Simulation summary

compound	space group	case	method	result
4H-SiC	P63mc	B on C's site, 4H polytype, quasi-cubic (k) C site, charge -1	DFT-r2SCAN	B self-force constant along the softest principal axis 27.0 eV/Å²; intermediate principal value of the onsite force-constant tensor Φii of the boron atom 27.3 eV/Å²; B self-force constant along the stiffest principal axis 27.3 eV/Å²
zinc-blende InP	No. 216	B_In defect, neutral charge state	DFT-PBEsol	onsite force constant Φii of the boron atom along any direction 9.4 eV/Å²